First-principles data

r²SCAN run on Ga₃BN₂P₂ (No. 115) finished: mean electron effective mass = 0.18 electron masses
r²SCAN run on CaPb₂AsBr₂Cl (No. 123) finished: density of states within about 0.2 eV of the Fermi level = 0.075 states/eV per atom
HSE06 run on Ga7NP6 (I-4m2) finished: theoretical band gap = 1.6 eV
HSE06 run on Bi2Ir (Fm-3m) finished: density of states within about 0.2 eV of the Fermi level = 0.456 states/eV per atom, mean Fermi velocity = 8.929 10⁵ m/s